Computed values

Within r²SCAN ΔSCF on r²SCAN+rVV10 geometries, a C atom (in C5H16NSi, which has no bond to the surface; bonded to 3 H and Si; one of 3 alike) of reacted SiMe3(NMe2) (turned into C5H16NSi (with H from the slab, with no bond to the surface)) on amorphous Ta2O5 surface with OH at an areal density of 4.7 nm⁻² (adsorbate coverage of 0.79 per nm²) (remark: not checked against measurements; one small patch, and a learned potential made the glass; the surface is metastable, as it has a lower form; other products may be lower) is found to have a ΔBE(C 1s) vs. C bonded to 3 H and 1 Si in Me3SiNMe2(g) of 0.10 eV, an initial-state C 1s CLS (ref.: C bonded to 3 H and Si in gas-phase DMATMS) of 1.02 eV and a final-state term of ΔEB(C 1s) relative to C bonded to 3 H and Si in gaseous (CH3)3SiN(CH3)2 of -0.92 eV.